First-principles data

formula, case, functional, remark, half the slab's total excess 2D stress along the 7.14 Å lattice vector (tensile positive) [N/m], excess stress per surface transverse to the 7.14 Å cell edge (positive values tensile) [N/m], per-face excess shear stress magnitude along the 7.14 Å cell vector [N/m]
vacuum-separated Hf0.5Zr0.5O2 (111) slab containing 5 cation planes and constructed from the non-centrosymmetric orthorhombic structure (space group Pca2_1), "1:1 replacement of O with NH on both faces, 2 per face per 45 Å² cell, Hf and Zr occupying alternate planes, polar along c", r2SCAN+rVV10, not checked against measurements; includes the effect of the field from its faces' net charge, 2.31, 2.77, 0.02